Calculated properties

The reaction O-H* + SiH(NMe2)3 → O-SiH(NMe2)2* + HNMe2 (SiH(NMe2)3 = tris(dimethylamino)silane) at a full inhibitor layer of (dimethylamino)trimethylsilane (bound by SiMe3(NMe2) + H* → SiC3H9* + C2H7N; 2.8 per nm²), less one molecule per cell, on OH-terminated amorphous SiO2 (4.1 OH nm⁻²) (1.45 nm² supercell, gas pressure 10 Pa) was studied in transition-state theory on ωB97M-V//r2SCAN+rVV10 (remark: not checked against measurements; a higher saddle may lie on the way; an unconfirmed saddle; one patch of a glass that a learned potential made; the by-product is still bonded; the slab has a lower form; with estimated vibrations), where its log10 of the net turnover frequency in s⁻¹ at 150 °C, neglecting competing reactions equals -5.6, its log10 of the net turnover frequency in s⁻¹ at 250 °C, neglecting competing reactions equals -5.1 and its log10 of the net turnover frequency in s⁻¹ at 350 °C, neglecting competing reactions equals -4.8.

The reaction O-H* + PH2(tBu) → O-PH2* + isobutane (PH2(tBu) = (tert-butyl)phosphine) on amorphous Al2O3 with 7.2 OH per nm² (1.11 nm² cell, gas at 10 Pa) was studied in transition-state theory on optB88-vdW//r2SCAN+rVV10 (remark: r2SCAN+rVV10 missed its lab check on sticking probabilities; one patch of a glass that a learned potential made; other bonds change too; the slab has a lower form; with estimated vibrations), where its log10 of the net turnover frequency in s⁻¹ at 150 °C, neglecting competing reactions equals -22.2, its log10 of the net turnover frequency in s⁻¹ at 250 °C, neglecting competing reactions equals -17.9, its log10 of the net turnover frequency in s⁻¹ at 350 °C, neglecting competing reactions equals -15.0 and its log10 of the net turnover frequency in s⁻¹ at 450 °C, neglecting competing reactions equals -12.9.

The reaction TiCl4 → TiCl3* + Cl* at a full inhibitor layer of butanethiol (bound by BuSH → C4H9S* + ½ H2; 5.6 per nm²) on clean TiN(100) (1.78 nm² supercell, gas pressure 10 Pa) was studied in transition-state theory on rev-vdW-DF2//r2SCAN+rVV10 (remark: not checked against measurements; from a constrained structure, not a true saddle; other bonds change too; the inhibitors move aside, over an unknown barrier; the product can fall back, so it assumes a further step that takes 1 s; the reference layer relaxed to a lower form; the top may be a constrained point on the way into the layer; with estimated vibrations), where its log10 of the net turnover frequency in s⁻¹ at 150 °C, neglecting competing reactions equals -31.2, its log10 of the net turnover frequency in s⁻¹ at 250 °C, neglecting competing reactions equals -25.7 and its log10 of the net turnover frequency in s⁻¹ at 350 °C, neglecting competing reactions equals -23.5.

The reaction C5H13O2Si* + H2 → C5H14O2Si + H* at a full inhibitor layer of trimethoxy(propyl)silane (bound by Si(nPr)(OMe)3 + H* → SiC5H13O2* + CH4O; 2.5 per nm²) on amorphous HfO2 with 6.7 OH per nm² (1.19 nm² cell, gas at 10 Pa) was studied in transition-state theory on rev-vdW-DF2//r2SCAN+rVV10 (remark: r2SCAN+rVV10 missed its lab check on layers' densities and losses; a higher saddle may lie on the way; one patch of a glass that a learned potential made; the loss may only thin the layer; the reference surface relaxed to a lower form), where its log10 of the net turnover frequency in s⁻¹ at 150 °C, neglecting competing reactions equals -22.1, its log10 of the net turnover frequency in s⁻¹ at 250 °C, neglecting competing reactions equals -17.5, its log10 of the net turnover frequency in s⁻¹ at 350 °C, neglecting competing reactions equals -14.4 and its log10 of the net turnover frequency in s⁻¹ at 450 °C, neglecting competing reactions equals -12.2.

The reaction CoCp(CO)2 → C7H4CoO2* + H* (by C-H scission; CoCp(CO)2 = dicarbonyl(cyclopentadienyl)cobalt) on Cu2O(100) with a bridging OH density of 5.6 nm⁻², as a model of the native oxide on Cu (1.43 nm² supercell, gas pressure 10 Pa) was studied in transition-state theory on optB88-vdW//r2SCAN+rVV10 (remark: r2SCAN+rVV10 missed its lab check on sticking probabilities; a by-product's leaving isn't counted; the product can fall back, so it assumes a further step that takes 1 s; with estimated vibrations), where its log10 of the net turnover frequency in s⁻¹ at 150 °C, neglecting competing reactions equals -6.7, its log10 of the net turnover frequency in s⁻¹ at 250 °C, neglecting competing reactions equals -5.8, its log10 of the net turnover frequency in s⁻¹ at 350 °C, neglecting competing reactions equals -6.8 and its log10 of the net turnover frequency in s⁻¹ at 450 °C, neglecting competing reactions equals -7.7.

Within transition-state theory on r2SCAN+rVV10, the reaction Ru(tmm)(CO)3 → Ru(tmm)(CO)2* + CO* (and then CO leaves to the gas; Ru(tmm)(CO)3 = tricarbonyl(trimethylenemethane)ruthenium) on model ruthenium native oxide, disordered RuO2 on Ru(0001), OH density 3.8 per nm² (1.57 nm² supercell, gas pressure 10 Pa) (remark: this method missed its lab check on sticking probabilities; an upper limit; includes a change of the surface's moments; one patch of a glass that a learned potential made; the adsorbed molecule has a nearly broken bond) is found to have a log10 of the net turnover frequency in s⁻¹ at 150 °C, neglecting competing reactions of -6.2, a log10 of the net turnover frequency in s⁻¹ at 250 °C, neglecting competing reactions of -4.8, a log10 of the net turnover frequency in s⁻¹ at 350 °C, neglecting competing reactions of -4.0 and a log10 of the net turnover frequency in s⁻¹ at 450 °C, neglecting competing reactions of -3.6.

The reaction [CHO2]* + MoCl5 → Cl* + [CHO2]MoCl4* at a full inhibitor layer of HCOOH (bound by HCOOH → CHO2* + ½ H2; 7.2 per nm²) on bare Mo(110) (1.54 nm² cell, gas at 10 Pa) was studied in transition-state theory on optB88-vdW//r2SCAN+rVV10 (remark: not checked against measurements; each molecule is taken to wait as the bound ion; from a constrained structure, not a true saddle; the adsorbed precursor is ionized, so this holds only at about one per cell; the constraint may raise the top; the product can fall back, so it assumes a further step that takes 1 s; with estimated vibrations), where its log10 of the net turnover frequency in s⁻¹ at 250 °C, neglecting competing reactions equals -8.1, its log10 of the net turnover frequency in s⁻¹ at 400 °C, neglecting competing reactions equals -8.3 and its log10 of the net turnover frequency in s⁻¹ at 550 °C, neglecting competing reactions equals -9.4.

The reaction N-[C3H7Cl2Si]* + Ru(EtCp)2 → N-Ru(EtCp)* + [C3H7Cl2Si]EtCp (Ru(EtCp)2 = bis(ethylcyclopentadienyl)ruthenium) at a full inhibitor layer of trichloro(propyl)silane (bound by Si(nPr)Cl3 + H* → SiC3H7Cl2* + HCl; 2.6 per nm²), less one molecule per cell, on amorphous Si3N4 with 4.3 NH2 and 4.3 NH per nm² (1.16 nm² cell, gas at 10 Pa) was studied in transition-state theory on rev-vdW-DF2//r2SCAN+rVV10 (remark: not checked against measurements; a spectator ligand has slipped on or left its metal; from a constrained structure, not a true saddle; its edge-sharing tetrahedra may be unusually reactive; one patch of a glass that a learned potential made; the separated products may be too high; the slab has a lower form; with estimated vibrations), where its log10 of the net turnover frequency in s⁻¹ at 150 °C, neglecting competing reactions equals -37.5, its log10 of the net turnover frequency in s⁻¹ at 250 °C, neglecting competing reactions equals -30.6 and its log10 of the net turnover frequency in s⁻¹ at 350 °C, neglecting competing reactions equals -25.9.

Within transition-state theory on optB88-vdW//r2SCAN+rVV10, the reaction Ru(dmbd)(CO)3 → Ru(dmbd)(CO)2* + CO* (Ru(dmbd)(CO)3 = tricarbonyl(2,3-dimethylbutadiene)ruthenium) at a full inhibitor layer of 3-hexyne (bound by hexyne → C6H9* + ½ H2; 2.7 per nm²) on pristine Cu(111) (1.48 nm² supercell, gas pressure 10 Pa) (remark: not checked against measurements; the product can fall back, so it assumes a further step that takes 1 s; with estimated vibrations) is found to have a log10 of the net turnover frequency in s⁻¹ at 150 °C, neglecting competing reactions of -19.3, a log10 of the net turnover frequency in s⁻¹ at 250 °C, neglecting competing reactions of -18.8 and a log10 of the net turnover frequency in s⁻¹ at 350 °C, neglecting competing reactions of -18.4.

Within transition-state theory on rev-vdW-DF2//r2SCAN+rVV10, the reaction BuPO3H2 → O2P(OH)Bu* + H* (by O-H scission; BuPO3H2 = butylphosphonic acid) on pristine Pt(111) (1.07 nm² supercell, gas pressure 10 Pa) (remark: this method missed its lab check on sticking probabilities; assumes that the H is carried off; its electronic state is in doubt) is found to have a log10 of the net turnover frequency in s⁻¹ at 150 °C, neglecting competing reactions of 4.3, a log10 of the net turnover frequency in s⁻¹ at 250 °C, neglecting competing reactions of 4.1, a log10 of the net turnover frequency in s⁻¹ at 350 °C, neglecting competing reactions of 3.3 and a log10 of the net turnover frequency in s⁻¹ at 450 °C, neglecting competing reactions of 2.6.

Within transition-state theory on optB88-vdW//r2SCAN+rVV10, the reaction SiMe3(NMe2) → C5H14NSi* + H* (by C-H scission, on the surface's metal atoms; SiMe3(NMe2) = (dimethylamino)trimethylsilane) on W(110), with half a layer of O in threefold hollows (2×1) (1.13 nm² cell, gas at 10 Pa) (remark: r2SCAN+rVV10 missed its lab check on sticking probabilities; a lower path may exist; assumes that the H is carried off) is found to have a log10 of the net turnover frequency in s⁻¹ at 150 °C, neglecting competing reactions of 4.4, a log10 of the net turnover frequency in s⁻¹ at 250 °C, neglecting competing reactions of 4.3, a log10 of the net turnover frequency in s⁻¹ at 350 °C, neglecting competing reactions of 3.9 and a log10 of the net turnover frequency in s⁻¹ at 450 °C, neglecting competing reactions of 3.5.

The reaction MoO2Cl2 → MoOCl2* + O* at a full inhibitor layer of butanethiol (bound by BuSH → C4H9S* + ½ H2; 5.7 per nm²) on pristine Ru(0001) (1.57 nm² supercell, gas pressure 10 Pa) was studied in transition-state theory on rev-vdW-DF2//r2SCAN+rVV10 (remark: not checked against measurements; from a constrained structure, not a true saddle; the inhibitors move aside, over an unknown barrier; the product can fall back, so it assumes a further step that takes 1 s; the top may be a constrained point on the way into the layer; with estimated vibrations), where its log10 of the net turnover frequency in s⁻¹ at 250 °C, neglecting competing reactions equals -15.5, its log10 of the net turnover frequency in s⁻¹ at 400 °C, neglecting competing reactions equals -12.1 and its log10 of the net turnover frequency in s⁻¹ at 550 °C, neglecting competing reactions equals -10.7.